formula	system	functional	remark	potential energy relative to the slab at rest and the projectile at infinity [eV]
bare TiN(100)	one impact of a neutral 25 eV Ar atom, incident along the normal, on a line that passes 0.63 Å from N at the top and 1.49 Å from Ti 0.2 Å below the top, slab at 0 K, at the moment of the greatest force on the projectile	DFT-r2SCAN	not checked against measurements; one trajectory, not a mean	14.74
clean m-HfO₂(1̄11)	one impact of a neutral 25 eV Ar atom, incidence at 55° to the normal, projectile path 1.80 Å from Hf 1.2 Å under the surface top and 1.58 Å from O 0.4 Å under the surface top, 0 K slab, when the force on the projectile is greatest	r2SCAN+rVV10 on r2SCAN geometries	not checked against measurements; one trajectory, not a mean	9.45
bare Ru(0001) surface	one impact of a neutral 25 eV Cl atom, normal incidence, impact line 0.77 Å from a top Ru atom and 1.30 Å from another Ru atom 2.0 Å below the top, slab at 0 K, at peak force on the projectile	PBEsol on r2SCAN geometries	not checked against measurements; one trajectory, not a mean	12.06
F/Si(100)-(2×1) (two F per dimer, one on each atom)	one impact of a neutral 50 eV Ar atom, incident along the surface normal, aim point 0.1 Å from the topmost Si, trajectory 0.59 Å from F (1.5 Å above the top) and 0.10 Å from a top Si, T = 0 K, at peak force on the projectile	RPBE on r2SCAN geometries	not checked against measurements; one trajectory, not a mean	16.04
clean MgO(100) surface	one impact of a neutral 50 eV Ar atom, incident along the normal, aimed at a point 0.1 Å from the highest Mg atom, on a line that passes 0.10 Å from Mg at the top and 0.09 Å from O 2.1 Å below the top, slab at 0 K, at the moment of the greatest force on the projectile	r2SCAN+rVV10 on r2SCAN geometries	not checked against measurements; one trajectory, not a mean	21.52
amorphous SiO₂ surface with a free OH density of 1.4 nm⁻²	one impact of a neutral 25 eV Kr atom, impacting along the normal, in-plane distances 0.34 Å from O (0.6 Å below the top) and 1.46 Å from Si (1.2 Å below the top), at 0 K, when the force on the projectile peaks	RPBE on r2SCAN geometries	not checked against measurements; one trajectory, not a mean; a learned potential made the glass	6.48
substrate-free single-layer h-BN	one impact of a neutral 50 eV Ar atom, incident at 30° from the normal, on a line that passes 1.61 Å from B at the top and 0.39 Å from N at the top, slab at 0 K, at the moment of the greatest force on the projectile	r2SCAN+rVV10 on r2SCAN geometries	not checked against measurements; one trajectory, not a mean	16.39
initially bare W(110), after adding 14.2 F per nm²	one impact of a neutral 25 eV Ar atom, incident along the normal, aimed at a point 0.1 Å from the highest atom, which is F, on a line that passes 0.08 Å from F 1.6 Å above the top and 1.37 Å from W at the top, slab at 0 K, at the moment of the greatest force on the projectile	DFT-r2SCAN	not checked against measurements; one trajectory, not a mean	10.82